First-principles data

r2SCAN meta-GGA gives wurtzite ZnO [P63mc] (-0.8% biaxial strain in the (11-20) plane) a strain normal to the (11-20) plane of 1.009 %.